Task: estimate the r2SCAN+rVV10 result for a single W adatom on monolayer WSe₂ under 1.5% of biaxial tension.
Answer: adatom–Se bond length (shortest) at the lowest-barrier diffusion transition state 2.70 Å, Δz from the clean surface's topmost atom, at the saddle point of the hop with the lowest activation energy 2.12 Å, QTAIM (Bader) charge at the saddle point of the lowest-barrier hop 0.30 e and adatom spin moment magnitude (Hirshfeld) at the lowest-barrier hopping saddle point 4.94 μ_B